Simulation summary

When a Bi_Ta center in hexagonal Ta2NbMoSe8 in P-6m2 (Bi doping level: 25%) is calculated with r2SCAN+rVV10, the unit-cell parameter a is 3.445 Å, the c-axis length is 26.28 Å, the avg. dopant–NN distance (6 neighbors) is 2.861 Å and the relative change in volume per atom is 2.593 %. When a Mo_Cr center (9-fold site) in orthorhombic Cr5B2P in Fmmm (1/20 substitution) is calculated with r2SCAN, the unit-cell parameter a is 7.806 Å, the b lattice parameter is 7.827 Å, the c-axis length is 10.33 Å, the avg. dopant–NN distance (9 neighbors) is 2.448 Å and the relative change in volume per atom is 1.526 %. We ran PBEsol on EuHfS3 in Pnma and found that its unit-cell parameter a is 7.044 Å, its b lattice parameter is 9.509 Å, its c-axis length is 6.451 Å, its density ρ is 6.558 g cm⁻³, its average nearest-neighbor distance ⟨d_NN⟩ is 2.575 Å and its minimum distance between any two atoms is 2.496 Å. We ran r2SCAN on La2CuAl6Si4 in R-3m and found that its unit-cell parameter a is 4.169 Å, its c-axis length is 52.65 Å, its density ρ is 3.870 g cm⁻³, its average nearest-neighbor distance ⟨d_NN⟩ is 2.587 Å and its minimum distance between any two atoms is 2.462 Å. We ran r2SCAN on an As_P center in hexagonal Zr5Sn3P in P63/mcm (1/4 substitution) and found that its unit-cell parameter a is 8.616 Å, its c-axis length is 5.953 Å, its avg. dopant–NN distance (6 neighbors) is 2.680 Å and its relative change in volume per atom is 0.400 %. We ran r2SCAN on a Se_Hg center in stannite-type Cu2HgSnTe4 (1/4 substitution) and found that its unit-cell parameter a is 6.305 Å, its c-axis length is 12.27 Å and its avg. dopant–NN distance (4 neighbors) is 2.996 Å. When hexagonal ZrGe2 in P6222 is calculated with r2SCAN, the unit-cell parameter a is 5.146 Å, the c-axis length is 7.093 Å, the density ρ is 7.243 g cm⁻³, the average nearest-neighbor distance ⟨d_NN⟩ is 2.785 Å and the average distance d_avg from Zr to the 10 nearest atoms is 2.902 Å. We ran HSE06 on an In_V center in monoclinic ScVO4 in C2/c (1/4 substitution) and found that its unit-cell parameter a is 5.026 Å, its c-axis length is 10.52 Å, its avg. dopant–NN distance (4 neighbors) is 2.083 Å and its relative change in volume per atom is 6.528 %. We ran r2SCAN+D3(BJ) on a Hg_Al center (next to 1 Cl) in monoclinic Al2Te2ClI in Cm (1/12 substitution) and found that its unit-cell parameter a is 15.93 Å, its b lattice parameter is 4.112 Å, its c-axis length is 6.382 Å, its d_avg (doped site to nearest atom) is 2.399 Å and its relative change in volume per atom is 0.197 %. When a P_Te center (site 1 of 7) in trigonal ordered CdSe0.125Te0.875 in P3m1 (1/21 substitution) is calculated with r2SCAN, the unit-cell parameter a is 4.569 Å, the c-axis length is 30.02 Å, the avg. dopant–NN distance (4 neighbors) is 2.516 Å and the relative change in volume per atom is -1.496 %. When C substituting for B in FeNiB in Pnma (1 in 8) is calculated with r2SCAN, the unit-cell parameter a is 5.547 Å, the b lattice parameter is 3.081 Å, the c-axis length is 6.305 Å, the avg. dopant–NN distance (9 neighbors) is 2.174 Å and the relative change in volume per atom is -0.595 %. When a Cd_Ga center in trigonal AgGaP2Se6 in P-31c (1/4 substitution) is calculated with r2SCAN+D3(BJ), the unit-cell parameter a is 6.383 Å, the c-axis length is 13.36 Å, the avg. dopant–NN distance (6 neighbors) is 2.806 Å and the relative change in volume per atom is 0.557 %. When rhombohedral Y8CSe3S4 in R-3m is calculated with r2SCAN, the unit-cell parameter a is 7.931 Å and the c-axis length is 19.17 Å. When Mg substituting for Zn in CrRu2Zn in P4/mmm (12.5% Mg) is calculated with PBEsol, the unit-cell parameter a is 2.890 Å, the c-axis length is 6.169 Å, the avg. dopant–NN distance (14 neighbors) is 2.772 Å and the relative change in volume per atom is 0.666 %. When Li substituting for Sn (4-fold site) in Mg3CdSn2O6 in Pm (1 in 4) is calculated with r2SCAN, the unit-cell parameter a is 6.549 Å, the b lattice parameter is 4.290 Å, the c-axis length is 6.388 Å, the avg. dopant–NN distance (4 neighbors) is 2.123 Å and the relative change in volume per atom is -3.153 %. When trigonal TiMn3 in P3m1 is calculated with PBEsol, the unit-cell parameter a is 4.645 Å and the c-axis length is 7.647 Å. We ran r2SCAN on an Al_In center in cubic MgCu4In in F-43m (1/4 substitution) and found that its unit-cell parameter a is 6.951 Å, its avg. dopant–NN distance (16 neighbors) is 2.879 Å and its relative change in volume per atom is -1.492 %. We ran PBEsol on trigonal ordered Cd0.5Zn0.5Te in P3m1 and found that its unit-cell parameter a is 4.421 Å, its c-axis length is 7.325 Å, its density ρ is 5.798 g cm⁻³, its average nearest-neighbor distance ⟨d_NN⟩ is 2.679 Å and its average distance d_avg from Cd to the 4 nearest atoms is 2.780 Å. We ran r2SCAN on a Cd_Ga center in hexagonal Ti4NiGaN2 in P-6m2 (1/4 substitution) and found that its unit-cell parameter a is 2.975 Å, its c-axis length is 13.06 Å, its avg. dopant–NN distance (12 neighbors) is 2.907 Å and its relative change in volume per atom is 1.399 %. When a Sc_In center in cubic La6In2CO in Fm-3m (1/8 substitution) is calculated with r2SCAN, the unit-cell parameter a is 10.36 Å, the avg. dopant–NN distance (12 neighbors) is 3.650 Å and the relative change in volume per atom is 0.587 %. When a sheet of HfZrSnS6 is calculated with r2SCAN, the unit-cell parameter a is 6.374 Å and the thickness excluding van der Waals radii is 2.893 Å. When Sn3Te4 in R-3m is calculated with r2SCAN+rVV10, the unit-cell parameter a is 4.279 Å and the c-axis length is 42.28 Å. We ran PBEsol on a N_O center (site 1 of 2) in rhombohedral Mn2FeMoO6 in R3 (1/24 substitution) and found that its unit-cell parameter a is 4.908 Å, its c-axis length is 14.15 Å, its avg. dopant–NN distance (4 neighbors) is 1.935 Å and its relative change in volume per atom is -1.563 %. When trigonal Zr8Al2C3N3 in P-3m1 is calculated with r2SCAN, the unit-cell parameter a is 3.299 Å and the c-axis length is 25.04 Å. We ran r2SCAN+D3(BJ) on TaSn3SSe7 in Pm and found that its unit-cell parameter a is 6.166 Å, its b lattice parameter is 3.714 Å, its c-axis length is 13.38 Å and its lattice angle β of the conventional cell is 90.47 °. When Y substituting for Ca in Ca2LaAgF8 in I4/mmm (1 in 4) is calculated with r2SCAN, the unit-cell parameter a is 5.575 Å, the c-axis length is 11.56 Å, the avg. dopant–NN distance (8 neighbors) is 2.293 Å and the relative change in volume per atom is 2.373 %. When Ti2CrCN2 in I4mm is calculated with r2SCAN (remark: not the ground state), the unit-cell parameter a is 3.001 Å and the c-axis length is 12.64 Å. When a Pd_Cu center (next to 3 Ga and 6 La) in trigonal LaCuGa in P31m (1/18 substitution) is calculated with r2SCAN, the unit-cell parameter a is 7.214 Å, the c-axis length is 4.169 Å, the avg. dopant–NN distance (9 neighbors) is 2.965 Å and the relative change in volume per atom is 0.473 %. When orthorhombic PdCuGaO4 in Imma is calculated with r2SCAN, the unit-cell parameter a is 5.896 Å, the b lattice parameter is 6.053 Å and the c-axis length is 8.456 Å. We ran r2SCAN on a Li_Ga center in tetragonal SrMgZnGa2 in I-4m2 (1/10 substitution) and found that its unit-cell parameter a is 4.402 Å, its c-axis length is 11.42 Å, its avg. dopant–NN distance (5 neighbors) is 2.757 Å and its relative change in volume per atom is 1.034 %. When monoclinic Fr2Na3I5 in C2/m is calculated with r2SCAN, the unit-cell parameter a is 17.49 Å, the b lattice parameter is 5.021 Å and the c-axis length is 12.45 Å. When orthorhombic AuRhGeS4 in Imma is calculated with HSE06, the unit-cell parameter a is 7.151 Å, the b lattice parameter is 7.213 Å, the c-axis length is 9.964 Å, the density ρ is 6.471 g cm⁻³, the average nearest-neighbor distance ⟨d_NN⟩ is 2.373 Å and the average distance d_avg from S to the 4 nearest atoms is 2.401 Å.